{"formula": "Ca8La2SmO9", "sg": "Cmmm", "xc": "r2SCAN0", "remark": "4f levels left out", "theoretical energy band gap [eV]": 0.00}
{"formula": "Cu2MgSiSe4", "sg": "I-4", "xc": "hybrid DFT (HSE06)", "theoretical energy band gap [eV]": 2.15}
{"formula": "CoGeMo2Se6", "sg": "P21/c", "xc": "r2SCAN+rVV10", "theoretical energy band gap [eV]": 0.39}
{"formula": "Ti2Zn3Sn", "sg": "P63/mmc", "xc": "DFT (r2SCAN)", "theoretical energy band gap [eV]": 0.00}
{"formula": "Er2Mn3Al", "sg": "R-3m", "xc": "DFT (r2SCAN)", "remark": "4f levels left out", "theoretical energy band gap [eV]": 0.00}
{"formula": "ThFeCo4", "sg": "P-6m2", "xc": "DFT (r2SCAN)", "theoretical energy band gap [eV]": 0.00}
{"formula": "KCN", "sg": "R3m", "xc": "DFT (r2SCAN)", "theoretical energy band gap [eV]": 5.50}
{"formula": "Ca3RhBi3", "sg": "C2/m", "xc": "r2SCAN+rVV10", "theoretical energy band gap [eV]": 0.00}